{"formula": "TiF₃", "sg": "Cmmm", "xc": "HSE06", "ε∞": 2.20, "refractive index n": 1.48, "n_max − n_min": 0.001, "below-bandgap Fresnel reflectance": 0.038, "electronic dipole polarizability [Å³ per formula unit]": 4.19}